Computed values

Q: What does DFT-r2SCAN give for Cd3BeTe4 (cadmium beryllium telluride) (I-42m)?
A: The V/N is 31.7 Å^3/atom.

Task: estimate the r²SCAN+rVV10 result for SrNi4Bi12 (Im-3).
Answer: V/N 26.3 Å^3/atom

Task: estimate the DFT-HSE06 result for HgMoO4 (mercury molybdenum oxide) (I4_1/a).
Answer: calculated minimum direct band gap 3.26 eV, calculated fundamental gap including spin–orbit effects 3.10 eV, theoretical density 7.62 g/cm³ and energy above the convex hull of competing phases 53 meV/atom

Q: What does r²SCAN, against HSE06's band edges give for interstitial S in InAlN2 (Pmc21)?
A: The donor transition level below the conduction band minimum is 1.31 eV and the deepest defect level measured from the nearest band edge is 1.19 eV.

Q: What does DFT-r2SCAN give for WCuGe24Si32P6 (P1)?
A: The max. atomic moment is 0.24 μB, the magnetization is 0.00 T and the energy change from FM to the most stable non-FM ordering is -7 meV per magnetic atom.

Task: estimate the DFT-r2SCAN result for the (11-20) face of Hf-Au-Al compound Hf2AuAl3 (R-3m).
Answer: vacuum work function 4.38 eV

Task: estimate the DFT-HSE06 result for Ga9As8N (P1).
Answer: calculated fundamental gap including spin–orbit effects 0.67 eV

Task: estimate the DFT-r2SCAN result for the (010) face of BaSi (barium silicide) (Cmcm) (remark: on (010), next to Ba and Si, at a higher saddle than the lowest, with the bond at 2.10 Å).
Answer: r2SCAN transition-state energy for N2 dissociation 0.765 eV